compound  symmetry  case  method  remark  result
Mg1 O6 Pd1 Pt2  Cmmm  -  r²SCAN + spin-orbit coupling  The undoped crystal's own electrons and holes change the coefficient by 10 μV/K or more up to 10¹⁹ per cm³ at 900 K, and the second set's often at heavier doping and lower temperature too. Those values hang on the gap, and on giving electrons and holes the same relaxation time. r2SCAN usually makes a gap too narrow. HSE06 gives these bands a gap of 2.18 eV  undoped Seebeck coefficient (600 K) 355 μV/K; undoped Seebeck coefficient (900 K) 238 μV/K
C1 F1 La1 N2  Cmcm  -  r²SCAN  -  strongest Raman line 306 cm-1; strongest Raman line percent of area 22; strongest Raman line efficiency 240 ×10⁻⁹ per cm per sr; total Raman efficiency 1100 ×10⁻⁹ per cm per sr; mean electronic permittivity 4.04
Ba1 Mg1 O2  Cmcm  -  r²SCAN  -  mean on site force constant (Ba) 109 N/m; mean on site force constant (Mg) 215 N/m; mean on site force constant (O) 137 N/m
A15 Nb3Au  -  Au 4f core-level photoemission, reference: gold, in space group 225  r²SCAN  -  binding energy from the Fermi level 84.91 eV; binding energy shift 0.91 eV; initial state part of the shift 1.28 eV; screening part of the shift -0.37 eV